Computed values

Compound, Space group, System, Theory, Remark, Result
C7 Hf1 Ti6, R-3m, -, LAK, -, N(E) within ~0.4 eV of EF 0.129 states/eV per atom
CoNi4Si10, Immm, -2.4% biaxial strain in the (001) plane, LDA, -, N(E) within ~0.4 eV of EF 0.212 states/eV per atom
Mo4 N4 Ta3 W1, P4mm, -0.75% equibiaxial strain in (001), LDA, -, N(E) within ~0.4 eV of EF 0.297 states/eV per atom
KLaCrO4, Cmmm, spins alternating (001) planes, PBEsol, doubtful, N(E) within ~0.4 eV of EF 0.427 states/eV per atom; degree of spin polarisation around EF 2.12 %